Within vdW-DF2, Ga substituting for Ni in MgRh2NiN (P4/mmm) (1 in 6) is found to have a density of states within about 0.4 eV of the Fermi level of 0.554 states/eV per atom.
Within PBEsol, the (11-20) surface of Mn2Fe4Ni (R-3m) (4.8 Å film) (remark: doubtful) is found to have a calculated band gap of 0.0 eV.
Within PBEsol, the Cd_Pd defect in CuNi2PdSc4 (R-3m) (1 in 4) is found to have a density of states within about 0.4 eV of the Fermi level of 0.728 states/eV per atom.
Within PBEsol, the (100) surface of MgPbSe2 (C2/m) (16.2 Å film) is found to have a surface energy of 0.6 J/m².
Within r2SCAN, Ga3BP4 (Amm2) is found to have a hole mass (harmonic mean over directions) of 0.314 m_e, a shear modulus (Hill average) of 50.17 GPa, a Young's modulus (Hill average) of 127.1 GPa, an energy of mixing from GaP and BP in the P42/mnm structure of 156.9 meV/atom, a Poisson's ratio (Hill average) of 0.267 and a Vickers hardness (empirical estimate) of 7.576 GPa.
A (100)-cut slab of AlMo (about 8 Å thick, with Pt for the outermost Al) was studied in r2SCAN, where its density of states within about 0.2 eV of the Fermi level equals 0.504 states/eV per atom.
Within LDA, the (001) facet of Al12Si (Im-3) (7.6 Å film) is found to have a work function of 4.2 eV.
Sb4SeTe5 (P2/m) was studied in HSE06+D3, where its median energy of the optical transitions equals 2.144 eV.
The (100) facet of Zn2AuMg (I-4m2) (6.1 Å film) was studied in r2SCAN+SOC, where its calculated band gap equals 0.0 eV.
The (001) facet of Hf5C4N (I4/m) (9.2 Å film) was studied in r2SCAN, where its density of states within about 0.2 eV of the Fermi level equals 0.141 states/eV per atom.
A two-dimensional (2D) nanosheet of SnTiHfS6 (R3) (1 layer) was studied in MS1, where its mean electron effective mass equals 0.57 electron masses.
Within HSE06, Ca2Y4Ag3 (Amm2) (remark: doubtful: it includes the strain energy of another functional's geometry) is found to have a formation energy of -0.1 eV per atom.